Within harmonic transition-state theory on rev-vdW-DF2, the conversion of adsorbed MoF$_{2}$ and adsorbed hydrogen into adsorbed MoF and adsorbed HF on Mo(321) (remark: this method missed its lab check on barriers; the path may rise further; only an estimate, as no saddle converged) is found to have a log10 of the forward rate constant in s⁻¹ (200 °C, per site at unit coverages) of -9.7, a log10 of the forward rate constant in s⁻¹ (300 °C, per site at unit coverages) of -5.9, a log10 of the forward rate constant in s⁻¹ (400 °C, per site at unit coverages) of -3.2 and a log10 of the backward rate constant in s⁻¹ (300 °C, per site at unit coverages) of 6.0. the elementary step CCHCHCCHO* + * → CHCCHCHC* + O* on Rh(211) was studied in harmonic transition-state theory on optB88-vdW//rev-vdW-DF2 (remark: the same calculation in rev-vdW-DF2 missed its lab check on barriers), where its log10 of the forward rate constant in s⁻¹ (200 °C) equals 3.6, its log10 of the forward rate constant in s⁻¹ (300 °C) equals 5.2, its log10 of the forward rate constant in s⁻¹ (400 °C) equals 6.4 and its log10 of the backward rate constant in s⁻¹ (300 °C, per site at unit coverages) equals 2.6. I atom transfer from adsorbed SiI$_{4}$ to the Si-terminated TaSi$_{2}$(10-12) surface, leaving SiI$_{3}$* was studied in harmonic transition-state theory on optB88-vdW//rev-vdW-DF2 (remark: the same calculation in rev-vdW-DF2 missed its lab check on barriers; it probably has a faster way to split), where its log10 of the forward rate constant in s⁻¹ (200 °C) equals 12.2, its log10 of the forward rate constant in s⁻¹ (300 °C) equals 12.3, its log10 of the forward rate constant in s⁻¹ (400 °C) equals 12.3 and its log10 of the reaction probability per collision from the gas (300 °C) equals 0.0. the surface step Sc(CH$_{3}$)Cl$_{2}$* + H* → ScCl$_{2}$* + CH$_{4}$* on the Al/Sc-terminated (111) face of Al$_{3}$Sc was studied in harmonic transition-state theory on r2SCAN+rVV10//rev-vdW-DF2 (remark: the same calculation in rev-vdW-DF2 missed its lab check on barriers; the saddle is only one stage's, and another may be higher; DFT didn't follow the whole path), where its log10 of the forward rate constant in s⁻¹ (200 °C, per site at unit coverages) equals 4.5, its log10 of the forward rate constant in s⁻¹ (300 °C, per site at unit coverages) equals 6.1, its log10 of the forward rate constant in s⁻¹ (400 °C, per site at unit coverages) equals 7.2 and its log10 of the backward rate constant in s⁻¹ (300 °C, per site at unit coverages) equals 6.0. Within harmonic transition-state theory on r2SCAN+rVV10//rev-vdW-DF2, Cl atom transfer from adsorbed SiClI$_{3}$ to the Si-terminated NiSi$_{2}$(111) surface, leaving SiI$_{3}$* (remark: the same calculation in rev-vdW-DF2 missed its lab check on barriers; a lower path, on which other bonds change too, may exist) is found to have a log10 of the forward rate constant in s⁻¹ (200 °C) of 3.1, a log10 of the forward rate constant in s⁻¹ (300 °C) of 4.9, a log10 of the forward rate constant in s⁻¹ (400 °C) of 6.2, a log10 of the backward rate constant in s⁻¹ (300 °C, per site at unit coverages) of -7.3 and a log10 of the reaction probability per collision from the gas (300 °C) of -6.8. the reaction cyclo[CH(O)CHCHCHCHCH]* → C6H6* + O* on Ru(10-11) was studied in harmonic transition-state theory on optB88-vdW//rev-vdW-DF2 (remark: the same calculation in rev-vdW-DF2 missed its lab check on barriers), where its log10 of the forward rate constant in s⁻¹ (200 °C) equals 8.7, its log10 of the forward rate constant in s⁻¹ (300 °C) equals 9.5, its log10 of the forward rate constant in s⁻¹ (400 °C) equals 10.1 and its log10 of the backward rate constant in s⁻¹ (300 °C, per site at unit coverages) equals -0.6. Within harmonic transition-state theory on rev-vdW-DF2, Ti(NH$_{2}$)Br$_{2}$* dissociation to Ti(NH$_{2}$)Br* + Br* on the TiN(100) surface exposing both N and Ti (remark: this method missed its lab check on barriers) is found to have a log10 of the forward rate constant in s⁻¹ (200 °C) of 5.0, a log10 of the forward rate constant in s⁻¹ (300 °C) of 6.3, a log10 of the forward rate constant in s⁻¹ (400 °C) of 7.2 and a log10 of the backward rate constant in s⁻¹ (300 °C, per site at unit coverages) of 11.5. the decomposition of SiBr$_{3}$CH$_{3}$* to SiBr$_{3}$* + CH$_{3}$* on the Si-terminated (10-11) facet of hexagonal-phase MoSi$_{2}$ was studied in harmonic transition-state theory on rev-vdW-DF2 (remark: this method missed its lab check on barriers), where its log10 of the forward rate constant in s⁻¹ (200 °C) equals -6.0, its log10 of the forward rate constant in s⁻¹ (300 °C) equals -2.7, its log10 of the forward rate constant in s⁻¹ (400 °C) equals -0.4 and its log10 of the reaction probability per collision from the gas (300 °C) equals -15.1. Within harmonic transition-state theory on optB88-vdW//rev-vdW-DF2, the surface reaction CHNH(a) → CH(a) + NH(a) over Al-terminated TiAl(110) (γ phase) (remark: the same calculation in rev-vdW-DF2 missed its lab check on barriers) is found to have a log10 of the forward rate constant in s⁻¹ (200 °C) of 10.1, a log10 of the forward rate constant in s⁻¹ (300 °C) of 10.7, a log10 of the forward rate constant in s⁻¹ (400 °C) of 11.1 and a log10 of the backward rate constant in s⁻¹ (300 °C, per site at unit coverages) of -2.6. the reaction AlH(CH3)2I* + Cu* → Al(CH3)2I* + CuH* on Al-terminated θ-CuAl2(001) was studied in harmonic transition-state theory on rev-vdW-DF2 (remark: this method missed its lab check on barriers; the surface itself rearranges; only an estimate, as no saddle converged), where its log10 of the forward rate constant in s⁻¹ (200 °C, per site at unit coverages) equals 3.5, its log10 of the forward rate constant in s⁻¹ (300 °C, per site at unit coverages) equals 4.9 and its log10 of the forward rate constant in s⁻¹ (400 °C, per site at unit coverages) equals 5.8. Within harmonic transition-state theory on rev-vdW-DF2, the elementary step CHCH$_{2}$OH* + * → CCH$_{2}$OH* + H* on Co(0001) (remark: this method missed its lab check on barriers) is found to have a log10 of the forward rate constant in s⁻¹ (200 °C) of 11.8, a log10 of the forward rate constant in s⁻¹ (300 °C) of 12.1, a log10 of the forward rate constant in s⁻¹ (400 °C) of 12.3 and a log10 of the backward rate constant in s⁻¹ (300 °C, per site at unit coverages) of 7.8. Within harmonic transition-state theory on rev-vdW-DF2, the elementary step PFO* + * → PF* + O* on Ir(111) (remark: this method missed its lab check on barriers) is found to have a log10 of the forward rate constant in s⁻¹ (200 °C) of -3.5, a log10 of the forward rate constant in s⁻¹ (300 °C) of -0.6, a log10 of the forward rate constant in s⁻¹ (400 °C) of 1.5 and a log10 of the backward rate constant in s⁻¹ (300 °C, per site at unit coverages) of 2.1. the formation of N(CH$_{3}$)$_{2}$* and SiI$_{3}$* from SiI$_{3}$N(CH$_{3}$)$_{2}$* on (021)-oriented C49-TiSi$_{2}$ with silicon termination (axis convention a < c < b) was studied in harmonic transition-state theory on RPBE//rev-vdW-DF2 (remark: only an estimate, as no saddle converged; the reactant is unbound in this method, so this means little), where its log10 of the forward rate constant in s⁻¹ (200 °C) equals -1.6, its log10 of the forward rate constant in s⁻¹ (300 °C) equals 1.0 and its log10 of the forward rate constant in s⁻¹ (400 °C) equals 2.8. Within harmonic transition-state theory on r2SCAN+rVV10//rev-vdW-DF2, Al(CH$_{2}$CHCH$_{2}$)(C$_{2}$H$_{5}$)* dissociation into Al(C$_{2}$H$_{5}$)* and CH$_{2}$CHCH$_{2}$* on the Al/Rh-terminated RhAl(110) surface (remark: the same calculation in rev-vdW-DF2 missed its lab check on barriers; a bond is so stretched that an adsorbate may be little more than its pieces) is found to have a log10 of the forward rate constant in s⁻¹ (200 °C) of 10.6, a log10 of the forward rate constant in s⁻¹ (300 °C) of 11.0 and a log10 of the forward rate constant in s⁻¹ (400 °C) of 11.2. the C–H scission step C5H5(a) → cyclo[CCHCHCHCH](a) + H(a) on the NiSi(111) slab with Ni/Si termination was studied in harmonic transition-state theory on rev-vdW-DF2 (remark: this method missed its lab check on barriers), where its log10 of the forward rate constant in s⁻¹ (200 °C) equals -2.6, its log10 of the forward rate constant in s⁻¹ (300 °C) equals 0.2, its log10 of the forward rate constant in s⁻¹ (400 °C) equals 2.2 and its log10 of the backward rate constant in s⁻¹ (300 °C, per site at unit coverages) equals 1.6. the reaction AlCl2* → AlCl* + Cl* on Al-terminated Al3Ti(110) was studied in harmonic transition-state theory on optB88-vdW//rev-vdW-DF2 (remark: the same calculation in rev-vdW-DF2 missed its lab check on barriers), where its log10 of the forward rate constant in s⁻¹ (200 °C) equals 8.9, its log10 of the forward rate constant in s⁻¹ (300 °C) equals 9.5, its log10 of the forward rate constant in s⁻¹ (400 °C) equals 10.0 and its log10 of the backward rate constant in s⁻¹ (300 °C, per site at unit coverages) equals 12.2. Within harmonic transition-state theory on rev-vdW-DF2, the elementary step WOF$_{3}$* + * → WOF$_{2}$* + F* on W(110) (remark: this method missed its lab check on barriers) is found to have a log10 of the forward rate constant in s⁻¹ (200 °C) of 4.7, a log10 of the forward rate constant in s⁻¹ (300 °C) of 6.2, a log10 of the forward rate constant in s⁻¹ (400 °C) of 7.2 and a log10 of the backward rate constant in s⁻¹ (300 °C, per site at unit coverages) of 6.9. the formation of surface-bound cyclopentadiene (C5H6) and H from adsorbed cyclo[CH$_{2}$CH$_{2}$CHCHCH] on the Al termination of RuAl(100) was studied in harmonic transition-state theory on optB88-vdW//rev-vdW-DF2 (remark: the same calculation in rev-vdW-DF2 missed its lab check on barriers), where its log10 of the forward rate constant in s⁻¹ (200 °C) equals 1.3, its log10 of the forward rate constant in s⁻¹ (300 °C) equals 3.3, its log10 of the forward rate constant in s⁻¹ (400 °C) equals 4.8 and its log10 of the backward rate constant in s⁻¹ (300 °C, per site at unit coverages) equals 2.8. CH$_{3}$NCH(ads) → CH$_{3}$N(ads) + CH(ads) on TiSi(210) (Si termination, cell axes b < c < a) was studied in harmonic transition-state theory on rev-vdW-DF2 (remark: this method missed its lab check on barriers), where its log10 of the forward rate constant in s⁻¹ (200 °C) equals 5.3, its log10 of the forward rate constant in s⁻¹ (300 °C) equals 6.7, its log10 of the forward rate constant in s⁻¹ (400 °C) equals 7.8 and its log10 of the backward rate constant in s⁻¹ (300 °C, per site at unit coverages) equals -1.6. Mo(NH$_{3}$)Cl$_{4}$* dissociation to Mo(NH$_{3}$)Cl$_{3}$* and Cl* on the Mo/N termination of β-Mo$_{2}$N(001) was studied in harmonic transition-state theory on optB88-vdW//rev-vdW-DF2 (remark: the same calculation in rev-vdW-DF2 missed its lab check on barriers), where its log10 of the forward rate constant in s⁻¹ (200 °C) equals 8.7, its log10 of the forward rate constant in s⁻¹ (300 °C) equals 9.4, its log10 of the forward rate constant in s⁻¹ (400 °C) equals 10.0 and its log10 of the backward rate constant in s⁻¹ (300 °C, per site at unit coverages) equals 7.7. the elementary step CH$_{3}$N(CH$_{2}$)NH$_{2}$* + * → CH$_{2}$N(CH$_{2}$)NH$_{2}$* + H* on Cu(111) was studied in harmonic transition-state theory on r2SCAN+rVV10//rev-vdW-DF2 (remark: the same calculation in rev-vdW-DF2 missed its lab check on barriers), where its log10 of the forward rate constant in s⁻¹ (200 °C) equals 3.9, its log10 of the forward rate constant in s⁻¹ (300 °C) equals 5.8, its log10 of the forward rate constant in s⁻¹ (400 °C) equals 7.1 and its log10 of the backward rate constant in s⁻¹ (300 °C, per site at unit coverages) equals 8.6. Within harmonic transition-state theory on r2SCAN+rVV10//rev-vdW-DF2, MoH_ads + H_ads -> Mo_ads + H$_{2}$_ads on Mo$_{3}$Si(110) (Si-terminated) (remark: the same calculation in rev-vdW-DF2 missed its lab check on barriers; the saddle is only one stage's, and another may be higher; DFT didn't follow the whole path) is found to have a log10 of the forward rate constant in s⁻¹ (200 °C, per site at unit coverages) of 3.2, a log10 of the forward rate constant in s⁻¹ (300 °C, per site at unit coverages) of 5.0, a log10 of the forward rate constant in s⁻¹ (400 °C, per site at unit coverages) of 6.3 and a log10 of the backward rate constant in s⁻¹ (300 °C, per site at unit coverages) of 6.2. the reaction Al(iPr-amd)Cl* → AlCl* + iPr-amd* on Al/Co-terminated CoAl(110) (iPr-amd: N,N'-diisopropylacetamidinate) was studied in harmonic transition-state theory on rev-vdW-DF2 (remark: this method missed its lab check on barriers; the program warned about an electronic state), where its log10 of the forward rate constant in s⁻¹ (200 °C) equals 3.6, its log10 of the forward rate constant in s⁻¹ (300 °C) equals 4.9 and its log10 of the forward rate constant in s⁻¹ (400 °C) equals 5.8. Within harmonic transition-state theory on rev-vdW-DF2, the elementary step Ta(NH$_{2}$)Cl$_{5}$* → Ta(HCl)(NH)Cl$_{4}$* on the N termination of ε-TaN(10-11) (remark: this method missed its lab check on barriers; the barrier may be too low, as DFT didn't follow the whole path) is found to have a log10 of the forward rate constant in s⁻¹ (200 °C) of -4.1, a log10 of the forward rate constant in s⁻¹ (300 °C) of -0.9, a log10 of the forward rate constant in s⁻¹ (400 °C) of 1.3 and a log10 of the backward rate constant in s⁻¹ (300 °C) of 1.5.